First-principles data

| Formula | Space group | System | Functional | Remark | Step-step repulsion coefficient A (in an energy per length of A/w² for terraces of width w) [meV Å] |
|---|---|---|---|---|---|
| Ni | Fm-3m | step along [010] on the (100) surface, unreconstructed, one layer high | DFT-PBEsol | not checked against measurements; not resolved from the numerical error | 11 |